Simulation summary

CoSnO2 (space group P63/mmc)
functional: PET-OMat-S (machine-learned potential)
lowest optical phonon frequency at Γ (imaginary shown as negative): 17.91 cm-1

Al6P5As (space group C222), +0.8% uniaxial strain along [010]
functional: GGA-PBEsol
average volume per atom: 21 Å³ per atom

Al4P2AsSb (space group Pmm2)
functional: GFN1-xTB (tight binding)
average volume per atom: 22 Å³ per atom

GaAl3N4 (space group P-43m), -0.75% biaxial strain in the (111) plane
functional: r2SCAN-L
average volume per atom: 11 Å³ per atom